Calculations on the unimolecular decomposition MoBr(CO)3⁻ → CO + MoBr(CO)2⁻ in vacuum with ωB97M-V//ωB97X-D3(BJ) (remark: not checked against measurements) yield a dissociation energy at 0 K of 2.61 eV. With ωB97M-V//ωB97X-D3(BJ), we obtain for Si(NiPr2)⁻(g) → Si(g) + NiPr2⁻(g) (remark: not checked against measurements; a ground state's spin is unsure; more diffuse functions might bind the anion more) a dissociation energy at 0 K of 3.19 eV. Calculations on the gas-phase dissociation RuMe(CO)2⁻ → Ru(CO)2 + CH3⁻ with ωB97M-V//ωB97X-D3(BJ) (remark: not checked against measurements; unsure, as CCSD(T) disagrees) yield a dissociation energy at 0 K of 4.00 eV. With ωB97M-V//ωB97X-D3(BJ), we obtain for the gas-phase dissociation SeMe(NHMe)⁺ → SeMe⁺ + NHMe (remark: not checked against measurements) a dissociation energy at 0 K of 3.51 eV. Calculations on the unimolecular decomposition of isolated Ta(NH2)⁺ to NH2 and Ta⁺ with ωB97M-V//ωB97X-D3(BJ) (remark: not checked against measurements; a ground state's spin is unsure; an atom's spin-orbit lowering may be too small) yield a dissociation energy at 0 K of 4.56 eV. With ωB97M-V//ωB97X-D3(BJ), we obtain for the gas-phase dissociation RhCp(CO)(NMe3)⁻ → RhCp(NMe3)⁻ + CO (remark: not checked against measurements; the double hybrid and the other functionals disagree; a ground state's spin is unsure) a dissociation energy at 0 K of 2.21 eV. With ωB97M-V//ωB97X-D3(BJ), we obtain for the gas-phase dissociation La(vinyl)Cl2⁻ → LaCl2 + C2H3⁻ (remark: not checked against measurements) a dissociation energy at 0 K of 3.82 eV. With ωB97M-V//ωB97X-D3(BJ), we obtain for the gas-phase dissociation SbI3⁻ → SbI2 + I⁻ (remark: not checked against measurements) a dissociation energy at 0 K of 1.26 eV. Calculations on the gas-phase reaction ScH2(OH)⁻ → ScH2 + OH⁻ with ωB97M-V//ωB97X-D3(BJ) (remark: not checked against measurements) yield a dissociation energy at 0 K of 4.38 eV. With ωB97M-V//ωB97X-D3(BJ), we obtain for the gas-phase dissociation Ti(NMe2)(OH)3⁺ → Ti(OH)3 + NMe2⁺ (remark: not checked against measurements; a ground state's spin is unsure; the ion is taken intact, though it has a lower isomer) a dissociation energy at 0 K of 4.18 eV. With ωB97M-V//ωB97X-D3(BJ), we obtain for the dissociation of HfCl2(NH2)2⁻ into HfCl(NH2)2⁻ and Cl in the gas phase (remark: not checked against measurements) a dissociation energy at 0 K of 5.06 eV. Calculations on the gas-phase dissociation Ta(SH)5⁺ → Ta(SH)4⁺ + SH with ωB97M-V//ωB97X-D3(BJ) (remark: not checked against measurements) yield a dissociation energy at 0 K of 0.92 eV. With ωB97M-V//ωB97X-D3(BJ), we obtain for the AgCl⁺ + PH3 dissociation channel of isolated AgCl(PH3)⁺ (remark: not checked against measurements) a dissociation energy at 0 K of 1.76 eV. Calculations on the gas-phase dissociation CF3SO3H⁺ → SO2(OH)⁺ + CF3 (parent molecule: trifluoromethanesulfonic acid) with ωB97M-V//ωB97X-D3(BJ) (remark: not checked against measurements) yield a dissociation energy at 0 K of 1.02 eV. With ωB97M-V//ωB97X-D3(BJ), we obtain for the gas-phase dissociation ZnCl(StBu)⁻ → ZnCl⁻ + StBu (remark: not checked against measurements) a dissociation energy at 0 K of 2.08 eV. With ωB97M-V//ωB97X-D3(BJ), we obtain for bond scission of AsF⁺ in vacuum leading to separated As⁺ and F (remark: not checked against measurements; an atom's spin-orbit lowering may be too small) a dissociation energy at 0 K of 4.61 eV. With ωB97M-V//ωB97X-D3(BJ), we obtain for Si2HCl5⁺(g) → SiCl3SiHCl⁺(g, rearranged) + Cl(g) (parent molecule: pentachlorodisilane) (remark: not checked against measurements) a dissociation energy at 0 K of 2.37 eV. With ωB97M-V//ωB97X-D3(BJ), we obtain for the SiF3⁺ + GeH3 dissociation channel of isolated Si(GeH3)F3⁺ (remark: not checked against measurements) a dissociation energy at 0 K of 2.00 eV. With ωB97M-V//ωB97X-D3(BJ), we obtain for SiF3(NH2)⁻(g) → SiF2(NH2)(g) + F⁻(g) (remark: not checked against measurements; the ion is at best metastable; a dipole-bound anion wouldn't show in this basis) a dissociation energy at 0 K of 2.87 eV. With ωB97M-V//ωB97X-D3(BJ), we obtain for the gas-phase dissociation nBu⁺ (rearranged) → CH3CH2CH2CH + H⁺ (parent molecule: butyl radical) (remark: not checked against measurements; a ground state's spin is unsure) a dissociation energy at 0 K of 11.10 eV. With ωB97M-V//ωB97X-D3(BJ), we obtain for the gas-phase dissociation SrH⁺ → Sr + H⁺ (remark: not checked against measurements) a dissociation energy at 0 K of 9.92 eV. With ωB97M-V//ωB97X-D3(BJ), we obtain for the gas-phase dissociation HfF2(NMe2)⁻ → HfF2⁻ + NMe2 (remark: not checked against measurements) a dissociation energy at 0 K of 3.74 eV. With ωB97M-V//ωB97X-D3(BJ), we obtain for the gas-phase dissociation RhCp(CO)⁺ → Rh(CO)⁺ + Cp (remark: not checked against measurements; unsure, as CCSD(T) disagrees) a dissociation energy at 0 K of 3.78 eV. Calculations on the gas-phase dissociation GeH2Cl⁺ → GeH2⁺ (as loosely held pieces) + Cl with ωB97M-V//ωB97X-D3(BJ) (remark: not checked against measurements) yield a dissociation energy at 0 K of 3.77 eV. Calculations on the gas-phase reaction RuI2(CO)4⁻ (weakly bound complex) → RuI(CO)4 + I⁻ with ωB97M-V//ωB97X-D3(BJ) (remark: not checked against measurements) yield a dissociation energy at 0 K of 0.95 eV. Calculations on the gas-phase dissociation Zr(NMe2)(OH)2⁺ → Zr(NMe2)(OH)⁺ + OH with ωB97M-V//ωB97X-D3(BJ) (remark: not checked against measurements) yield a dissociation energy at 0 K of 5.50 eV. Calculations on the gas-phase dissociation BMeEt⁻ → BEt + CH3⁻ with ωB97M-V//ωB97X-D3(BJ) (remark: not checked against measurements) yield a dissociation energy at 0 K of 3.29 eV. With ωB97M-V//ωB97X-D3(BJ), we obtain for the gas-phase dissociation InFCl⁻ → InCl + F⁻ (remark: not checked against measurements) a dissociation energy at 0 K of 2.62 eV. Calculations on the gas-phase dissociation Si(NHMe)⁻ → Si⁻ + NHMe with ωB97M-V//ωB97X-D3(BJ) (remark: not checked against measurements; a ground state's spin is unsure; the ion is at best metastable) yield a dissociation energy at 0 K of 2.87 eV. With ωB97M-V//ωB97X-D3(BJ), we obtain for the gas-phase dissociation ZnH(SiMe3)⁺ → Zn(SiMe3)⁺ + H (remark: not checked against measurements) a dissociation energy at 0 K of 1.10 eV. With ωB97M-V//ωB97X-D3(BJ), we obtain for the unimolecular decomposition of isolated Rh(OH)⁺ to OH and Rh⁺ (remark: not checked against measurements; a ground state's spin is unsure; an atom's spin-orbit lowering may be too small) a dissociation energy at 0 K of 1.90 eV. With ωB97M-V//ωB97X-D3(BJ), we obtain for F loss from PtF2⁺ to give PtF⁺ in the gas phase (remark: not checked against measurements; a ground state's spin is unsure) a dissociation energy at 0 K of 2.86 eV.